First-principles data

AgPt6Sn (space group P4/mmm) | DFT-PBEsol | near-Fermi-level density of states (DOS, window half-width ≈ 0.4 eV) 0.846 states/eV per atom
NaCl-type CHf | optB88-vdW | near-Fermi-level density of states (DOS, window half-width ≈ 0.4 eV) 0.148 states/eV per atom
Y2TiPt3Al4 (space group P-4m2), neutral Al-on-Pt antisite (8-fold site), 30-atom cell | r2SCAN+SOC | near-Fermi-level density of states (DOS, window half-width ≈ 0.4 eV) 0.609 states/eV per atom
VW2MoSi8 (space group P4/mmm) | DFT-HSE06 | near-Fermi-level density of states (DOS, window half-width ≈ 0.4 eV) 0.179 states/eV per atom